r2SCAN run on alpha-quartz SiO2 (space group P3221), Ge substitutional on Si paired with a C substitutional on O, q = 0, point group C1 finished: bond length C-Si (at the defect) = 1.799 Å, net spin moment = 2 μB